Computed values

When B$_{2}$NP in P$\bar{4}$m2 is calculated with PBEsol+D4, the formation energy per atom is -0.5 eV/atom.

We ran r2SCAN-L on Zn$_{2}$CdTeO$_{6}$ in R3 and found that its formation energy per atom is -1.3 eV/atom.

We ran optB88-vdW on Lu$_{3}$FeSb in Pm$\bar{3}$m and found that its formation energy per atom is -0.2 eV/atom.

We ran LDA on Ge3S4Te2 in P3m1 and found that its formation energy per atom is -0.2 eV/atom.